Simulation summary

At the EAM (force field) level, Cu$_2$Al$_3$ (001) [Immm, #71] (6.9 Å thick) shows a specific surface energy of 1.35 J/m2.